Simulation summary

Formula  System  Method  Result
wurtzite GaN  Pd incorporated on the Ga sublattice, charge -1, spin 1, about Cs symmetry, nucleus: Ga with 4 N at 1.95 to 1.96 Å, 5.13 Å from the atom with the most spin  HSE06  ⁶⁹Ga quadrupole coupling constant 0.48 MHz; Voronoi spin population of the atom 0.003 electrons; N_s↑ − N_s↓ in the atom's PAW sphere 0.001 electrons; p contribution to the site's PAW-sphere spin magnetisation 0.002 electrons
beta-Ga2O3  Li incorporated on the Ga sublattice neighboring Al incorporated on the Ga sublattice, charge -1, spin 1/2, on the Ga site with 4 O at a mean 1.84 Å and the Ga site with 6 O at a mean 2.00 Å, about C1 symmetry, nucleus: Ga with 6 O at 1.93 to 2.09 Å, 2.01 Å from the atom with the most spin  HSE06  ⁶⁹Ga quadrupole coupling constant 13.2 MHz; asymmetry parameter of the electric-field-gradient (EFG) tensor 0.24; Voronoi spin population of the atom -0.007 electrons; N_s↑ − N_s↓ in the atom's PAW sphere -0.004 electrons; p contribution to the site's PAW-sphere spin magnetisation -0.007 electrons